Simulation summary

r2SCAN meta-GGA gives Ag4Au3 (#71) a bulk modulus of 124 GPa.
r2SCAN meta-GGA predicts that VRuGa (#107) has an elastic constant (C11) of 338 GPa, an elastic constant (C12) of 141 GPa, an elastic constant (C13) of 175 GPa, an elastic constant (C33) of 257 GPa, an elastic constant (C44) of 113 GPa and an elastic constant (C66) of 158 GPa.
r2SCAN+rVV10 predicts that C22H18CuEr2N2O18 (#2) has an elastic constant (C45) of 0.8 GPa, an elastic constant (C46) of 6.2 GPa and an elastic constant (C56) of 5.0 GPa.
r2SCAN meta-GGA predicts that V6MoAl (#38) has a volume of 13.7 Å³/atom.
HSE06 hybrid DFT gives FrTl2NbS4 (#121) a theoretical band gap of 3.24 eV.
r2SCAN meta-GGA predicts that HfTi2Se4 (#12) has a bulk over shear modulus of 1.59, a longitudinal sound speed of 4.27 km/s, a transverse sound speed of 2.50 km/s, a mean sound speed of 2.77 km/s, a Debye temperature of 299 K and a minimum lattice thermal conductivity of 0.68 W/(m K).
r2SCAN meta-GGA predicts that Yb(HF)(BF4)2F (#11) has a distance to the valence top of the other spin of 0.73 eV.
r2SCAN+rVV10 shifted to the HSE06 gap predicts that C10H12Br2O4 (#14) has a refractive index at long wavelengths of 1.78, an electronic permittivity of 3.16, a refractive index at 589 nm of 1.85, a birefringence at long wavelengths of 0.390, a birefringence at 589 nm of 0.516 and a Abbe number of 13.
r2SCAN meta-GGA predicts that Ca5In2N4 (#64) has an elastic constant (C11) of 143 GPa, an elastic constant (C12) of 38.2 GPa, an elastic constant (C13) of 50.8 GPa, an elastic constant (C22) of 132 GPa, an elastic constant (C23) of 32.6 GPa and an elastic constant (C33) of 130 GPa.
HSE06 hybrid DFT predicts that MnRuAs2 (#31) has a theoretical band gap of 0.00 eV.
r2SCAN meta-GGA gives SrRu2Ga2B (#123) a mean Bader basin volume (Sr) of 17.8 Å³, a mean Bader basin volume (Ru) of 18.4 Å³, a mean Bader basin volume (Ga) of 18.1 Å³ and a mean Bader basin volume (B) of 9.5 Å³.
r2SCAN+U predicts that CaFeSiO5 (C2/c) has a hole mass (at 7° from [101]) of 3.5 m_e, a hole mass (at 10° from [10−1]) of 6.1 m_e and a hole mass (along b) of 8.7 m_e.